adsorbate-free Mo(110), surface Mo atom (bonded to H and 10 Mo; level with the adsorbate-free surface's top heavy atom; one of 2 alike) beside reacted H2O (split into OH (on Mo) and H (on Mo)), adsorbed at an areal density of 0.89/nm² by r2SCAN ΔSCF on r2SCAN+rVV10 geometries (remark: other products may be lower) → Mo 3d5/2 BE (vs. E$_{F}$, one-point calibration to experiment) 227.65 eV, Mo 3d5/2 relative binding energy (substrate line set to zero) -0.24 eV, Mo 3d5/2 XPS shift due to initial-state effects, measured from the substrate's own peak -0.09 eV, final-state relaxation term in BE(Mo 3d5/2) − BE(substrate Mo 3d5/2) -0.15 eV
V_O + Cl near the interface of a-Al$_{2}$O$_{3}$ on a-InGaZnO$_{4}$, a-Al$_{2}$O$_{3}$ side of interface 1, d = 1.2 Å by HISS (remark: one site in one model; includes a wider rearrangement of the stack; a lower structure may be missing; not checked against measurements) → ΔE$_{pass}$ relative to Cl$_{2}$ molecules, E$_{F}$ at mid-gap of a-InGaZnO$_{4}$ (negative = exothermic) 0.12 eV, DFT reaction energy of HCl passivation with 1/2 H$_{2}$ by-product, E$_{F}$ at mid-gap in amorphous InGaZnO$_{4}$ (negative values exothermic) 1.14 eV
W at the (11$\bar{2}$4)[1$\bar{1}$00] symmetric tilt grain boundary in hcp Ru, on Ru sites, solute coverage 3.1 atoms/nm² by LAK + Landauer transport (remark: the same calculation in r2SCAN missed its lab check on pure metals' clean boundaries; may not be converged) → excess specific resistance relative to the clean boundary 0.017 fΩ m², specific resistance 0.766 fΩ m², electron reflection coefficient R (mean) 57.5 %, ballistic Landauer conductance per unit area 0.7509 ×10¹⁵ S/m²
amorphous SiO$_{2}$ (OH/Si = 1/6, modeled as Si$_{36}$O$_{75}$H$_{6}$), one CO2 molecule, at the top of the barrier for crossing a ring of 9 Si and 9 O at one periodic cell's bottleneck, centred 1.22 Å from the nearest atom of the undisturbed structure, closest gas–glass contact C–O 2.44 Å by r2SCAN+rVV10 (remark: the glass is a bond-switching model; a lower path may be missing) → highest harmonic eigenfrequency of the guest with the glass immobilised 2420 cm-1, 2nd highest harmonic frequency from the guest-only partial Hessian 1360 cm-1, rigid-host harmonic frequency ω of guest mode 3 (in descending order of frequency) 630 cm-1, 4th highest harmonic normal-mode frequency of the gas species with the glass network fixed 610 cm-1, 5th highest harmonic normal-mode frequency of the gas species with the glass network fixed 250 cm-1, 6th highest harmonic normal-mode frequency of the gas species with the glass network fixed 210 cm-1